Simulation summary

Calculations on MgNbZnNi in F-43m with WC yield a density of states within about 0.2 eV of the Fermi level of 0.641 states/eV per atom and a mean Fermi velocity of 3.145 10⁵ m/s.

Calculations on TiPt2S2Se4 in No. 156 (at 4 GPa) with HSE06+D3(BJ) yield a density of states within about 0.2 eV of the Fermi level of 0.151 states/eV per atom.

With PBEsol, we obtain for La3In2Ga in No. 164 (+1.5% uniaxial strain along [11-20]) a density of states within about 0.2 eV of the Fermi level of 0.633 states/eV per atom, an energy relative to the unstrained cell of 1.173 meV/atom and a uniaxial stress, positive in tension of 0.853 GPa.

With HSE06, we obtain for CoAsTe in No. 31 a density of states within about 0.2 eV of the Fermi level of 0.073 states/eV per atom.

With PBEsol, we obtain for Ru2Al3 in No. 139 (+3.38% shear strain between [100] and [001]) a density of states within about 0.2 eV of the Fermi level of 0.280 states/eV per atom, an energy relative to the unstrained cell of 5.801 meV/atom and a shear stress of 4.046 GPa.

Calculations on Sn3Si6C in Imm2 (at 4 GPa) with OFR2 yield a density of states within about 0.2 eV of the Fermi level of 0.122 states/eV per atom.

Calculations on Sc2IrAg in No. 123 with r²SCAN yield a density of states within about 0.2 eV of the Fermi level of 0.559 states/eV per atom, a mean Fermi velocity of 4.163 10⁵ m/s, a Drude plasma energy (mean over directions) of 4.590 eV, a Drude plasma energy (in the basal plane) of 4.158 eV, a Drude plasma energy (along c) of 5.351 eV and a resistivity times mean free path, ρλ (mean over directions) of 13.10 10⁻¹⁶ Ω m².

With LDA, we obtain for Zr2PdN in P63/mmc a density of states within about 0.2 eV of the Fermi level of 0.815 states/eV per atom.

Calculations on Ti3Co in No. 71 (+1.5% shear strain between [100] and [001]) with WC yield a density of states within about 0.2 eV of the Fermi level of 1.195 states/eV per atom, a mean Fermi velocity of 2.420 10⁵ m/s, an energy relative to the unstrained cell of 0.651 meV/atom and a shear stress of 0.977 GPa.

With PBEsol, we obtain for BaZnSi3 in No. 107 (on the lattice of BaZnAl3) a density of states within about 0.2 eV of the Fermi level of 0.444 states/eV per atom, a Drude plasma energy (mean over directions) of 5.646 eV, a Drude plasma energy (in the basal plane) of 6.718 eV, a resistivity times mean free path, ρλ (mean over directions) of 13.32 10⁻¹⁶ Ω m² and a resistivity times mean free path, ρλ (in the basal plane) of 9.695 10⁻¹⁶ Ω m².

With HSEsol, we obtain for CaMn2P2 in No. 164 (remark: doubtful: it relaxed to a cell whose proportions differ from the given one's by over 8%) a density of states within about 0.2 eV of the Fermi level of 0.059 states/eV per atom, a spin polarisation near the Fermi level of -38.42 % and a largest spin moment on one atom of 4.482 μB.

Calculations on Li3ScAs2 in No. 164 with PBEsol yield a density of states within about 0.2 eV of the Fermi level of 0.065 states/eV per atom, a shear modulus (Hill average) of 49.89 GPa, a Young's modulus (Hill average) of 117.4 GPa, an elastic constant C11 of 135.6 GPa, an elastic constant C12 of 29.02 GPa and an elastic constant C13 of 25.34 GPa.